Calculations on the H-C pair (H_i–C_O) in quartz (silica) (P3221) (charge 0, spin 1/2, about C1 symmetry, nucleus: O with 2 Si at 1.61 to 1.62 Å, 2.79 Å from the atom with the most spin) with DD-PBE0 on HSE06 geometries yield an isotropic part of the ¹⁷O hyperfine tensor of -3.94 MHz, an axial component of the ¹⁷O hyperfine tensor, (A∥ − A_iso)/2 of -3.24 MHz, a ¹⁷O CQ of -5.18 MHz and a Voronoi atomic spin population ρ of 0.018 electrons.
With r²SCAN on HSE06 geometries, we obtain for Cu at the Hf position in monoclinic hafnium oxide (charge -1, spin 1, about C1 symmetry, nucleus: O with 1 Cu at 1.95 Å and 2 Hf at 2.05 to 2.06 Å, 1.95 Å from the atom with the most spin) (remark: the ground state is unsure; in a test radical the isotropic part was over 25% off the all-electron value) an isotropic part of the ¹⁷O hyperfine tensor of -34.2 MHz and an axial component of the ¹⁷O hyperfine tensor, (A∥ − A_iso)/2 of -22.5 MHz.